Within rev-vdW-DF2, the transition state for H diffusion into Rh(100) (most weakly bound H adatom at a coverage of 15.5 atoms/nm² (9 per cell), the rest remaining adsorbed, between its most stable surface site and its most stable subsurface site within 2.15 Å of the surface) is found to have a vibrational frequency of H in the fixed host (lower of two modes across the path) of 1175 cm⁻¹ and a vibrational frequency of H in the fixed host (higher of two modes across the path) of 1611 cm⁻¹.